Simulation summary

Experiment gives MnPt3 (Pm-3m) a saturation moment per atom of 1.03 μB (Cu3Au type, 77 K). DFT (PBE) gives L12 MnPt3 a net moment of 1.06 μB/atom. DFT (PBEsol) gives Fe2PtNi in I4/mmm a net moment of 1.62 μB/atom. r2SCAN meta-GGA predicts that CoPd3Ni2 in Amm2, orthorhombic has a net moment of 0.78 μB/atom. DFT-LDA gives Mn7FeNi8 in Fmmm a net moment of 2.10 μB/atom. PBEsol+U predicts that TiVO4 in I-4m2 (+1% biaxial strain in the (110) plane) has a net moment of 0.17 μB/atom. DFT-LDA predicts that Bi2RuAlO6 in Fm-3m (remark: doubtful) has a net moment of 0.00 μB/atom. r2SCAN meta-GGA gives Co3Te4 in Fd-3m, cubic (+2% isotropic strain within the (001) plane) a net moment of 0.16 μB/atom. PW91 predicts that InNi3 in Cmmm (on the lattice of PdNi3) has a net moment of 0.14 μB/atom.